Computed values

Rh2PtAl (I-4m2) by r²SCAN+rVV10 => DOS within ~0.4 eV of EF 0.958 states/eV per atom
AlZr6Te2 (P31m, trigonal), neutral Te self-interstitial, 27-atom host supercell by PBEsol => DOS within ~0.4 eV of EF 0.719 states/eV per atom
Y2Pt3PdGa4 (C222), Ge substituting for Ga (site 2 of 3), 1 in 12 by r2SCAN => DOS within ~0.4 eV of EF 0.482 states/eV per atom
In7AuSr2 (P4mm, tetragonal), neutral B interstitial, 30-atom host supercell by r2SCAN => DOS within ~0.4 eV of EF 0.288 states/eV per atom
Re4YSi2 (P4_2/mnm, tetragonal) by PBEsol => DOS within ~0.4 eV of EF 0.485 states/eV per atom
δ-Al3Pd2 (P-3m1, trigonal) by HSE03+SOC => DOS within ~0.4 eV of EF 0.219 states/eV per atom
Ni8PdPt6 (C2/m, monoclinic), neutral Pt-site vacancy (site 2 of 2), 30-atom host supercell by HISS (remark: doubtful: the cells may be in different spin or electronic states, so their differences needn't come from the stated change) => DOS within ~0.4 eV of EF 0.292 states/eV per atom, spin polarisation of the electronic states near the Fermi level -18.85 %, cell spin magnetic moment 21.02 Bohr magnetons, largest local spin magnetic moment μ_spin 1.445 Bohr magnetons
Al3W (I4/mmm, tetragonal) by r2SCAN => DOS within ~0.4 eV of EF 0.619 states/eV per atom
Ga2AlIr2La2 (Cm, monoclinic) by optB88-vdW => DOS within ~0.4 eV of EF 0.614 states/eV per atom, mixing energy relative to La2Ir2Al3 and La2Ir2Ga3 in the C2/m structure 7.312 meV per atom
Ag6YMg (C2/m, monoclinic) by LDA => DOS within ~0.4 eV of EF 0.389 states/eV per atom
Al2Cu3Ti5 (P3m1, trigonal), neutral Al-site vacancy (site 1 of 2), 40-atom host supercell by r2SCAN => DOS within ~0.4 eV of EF 0.833 states/eV per atom
Sn3Au3CuIn2 (P3m1, trigonal) by PBEsol => DOS within ~0.4 eV of EF 0.347 states/eV per atom